DFT results

HSE06 predicts that BaLa2SnO6 (space group R3) has a theoretical E_gap of 4.76 eV.

DD-r²SCANH gives RbKLi2Se2 (space group P4mm) a theoretical E_gap of 4.49 eV.